With DFT-PBE, we obtain for the (110) surface of LiAg2Ge [Fm-3m] (9.1 Å film) an electronic density of states near the Fermi level (within about 0.2 eV) of 0.332 states/eV per atom.
With DFT-PBE, we obtain for a (11-20) slab of anti-CdI2-type Ag2F (5.9-Å-thick slab) an electronic density of states near the Fermi level (within about 0.2 eV) of 0.132 states/eV per atom.
With RPBE, we obtain for a (100) slab of orthorhombic VTiSi2 [Immm, orthorhombic] (6.8-Å-thick slab) an electronic density of states near the Fermi level (within about 0.2 eV) of 0.788 states/eV per atom.
With DFT-PBEsol, we obtain for the (010) surface of Ta3CN2 [Amm2] (4.6 Å film) an electronic density of states near the Fermi level (within about 0.2 eV) of 1.007 states/eV per atom.
With DFT-PBE, we obtain for a (110) slab of tetragonal Mg2CaLi [P4/mmm, tetragonal] (7.7-Å-thick slab) (remark: doubtful) an electronic density of states near the Fermi level (within about 0.2 eV) of 0.884 states/eV per atom.
Calculations on a (100) slab of C54 TiSi2 [Fddd, orthorhombic] (6.0-Å-thick slab) with DFT (r2SCAN) yield an electronic density of states near the Fermi level (within about 0.2 eV) of 0.608 states/eV per atom.
With MS2, we obtain for orthorhombic Si3CGe2 [Imm2, orthorhombic] an electronic density of states near the Fermi level (within about 0.2 eV) of 0.053 states/eV per atom.
With DFT-PBEsol, we obtain for a (11-20) slab of hexagonal Cu2AgCo [P-6m2, hexagonal] (7.8-Å-thick slab) an electronic density of states near the Fermi level (within about 0.2 eV) of 0.730 states/eV per atom, a spin polarization around the Fermi energy of -45.29 % and a largest local magnetic moment (spin contribution) of 1.780 μ_B.
With DFT-PBE, we obtain for a (010) slab of orthorhombic SnVNb2 [Ama2, orthorhombic] (7.3-Å-thick slab) an electronic density of states near the Fermi level (within about 0.2 eV) of 1.143 states/eV per atom.
With DFT-PBE, we obtain for the (100) surface of BaZn2Ga2 [P4/nmm] (9.0 Å film) an electronic density of states near the Fermi level (within about 0.2 eV) of 0.675 states/eV per atom.
Calculations on a (001) slab of K2NiF4-type RuBa2O4 [I4/mmm, tetragonal] (13.3-Å-thick slab) with DFT-PBE yield an electronic density of states near the Fermi level (within about 0.2 eV) of 0.661 states/eV per atom.
With PW91, we obtain for tetragonal WHfTe8 [P422, tetragonal] an electronic density of states near the Fermi level (within about 0.2 eV) of 0.277 states/eV per atom.
With DFT (LDA), we obtain for a sheet of orthorhombic VOBr [Pmmn, orthorhombic] (2L) an electronic density of states near the Fermi level (within about 0.2 eV) of 0.853 states/eV per atom, a spin polarization around the Fermi energy of 100 % and a largest local magnetic moment (spin contribution) of 1.925 μ_B.
With DFT-PBE, we obtain for the (010) surface of TiGeSi [Fdd2] (8.5 Å film) an electronic density of states near the Fermi level (within about 0.2 eV) of 0.838 states/eV per atom.
Calculations on a (110) film of PtNi (approx. thickness: 12 Å, orientation: {100} (parent cubic basis), substitution: Si for outermost Pt) with DFT-PBE yield an electronic density of states near the Fermi level (within about 0.2 eV) of 1.132 states/eV per atom, a spin polarization around the Fermi energy of -34.73 % and a largest local magnetic moment (spin contribution) of 0.540 μ_B.
With DFT-PBE, we obtain for CuNi3Sn2 [Immm] an electronic density of states near the Fermi level (within about 0.2 eV) of 0.622 states/eV per atom.
Calculations on a (010) slab of orthorhombic MoWNb [Fmm2, orthorhombic] (11.3-Å-thick slab) with DFT (r2SCAN) yield an electronic density of states near the Fermi level (within about 0.2 eV) of 0.696 states/eV per atom.
With DFT-PBEsol, we obtain for tetragonal YC2 [I4/mmm, tetragonal] an electronic density of states near the Fermi level (within about 0.2 eV) of 0.252 states/eV per atom and an average v_F of 9.420 10⁵ m/s.
Calculations on trigonal Al3CuAg [P3m1, trigonal] with DFT-PBE yield an electronic density of states near the Fermi level (within about 0.2 eV) of 0.294 states/eV per atom.
With DFT (r2SCAN), we obtain for the (010) surface of GaAlSb2 [Cm] (8.4 Å film) an electronic density of states near the Fermi level (within about 0.2 eV) of 0.417 states/eV per atom.
With DFT-PBE, we obtain for a (110) slab of MoSi2-type PdTi2 (4.4-Å-thick slab) an electronic density of states near the Fermi level (within about 0.2 eV) of 1.805 states/eV per atom.
With DFT (LDA), we obtain for a (100) slab of rutile-type WO2 (4.9-Å-thick slab) an electronic density of states near the Fermi level (within about 0.2 eV) of 0.520 states/eV per atom.
Calculations on the (100) surface of NbMo2 [Fmmm] (4.8 Å film) with DFT-PBEsol yield an electronic density of states near the Fermi level (within about 0.2 eV) of 1.470 states/eV per atom.
With DFT-PBE, we obtain for the (10-10) surface of 4H-Ag [P63/mmc] (10.2 Å film) (remark: doubtful) an electronic density of states near the Fermi level (within about 0.2 eV) of 0.324 states/eV per atom.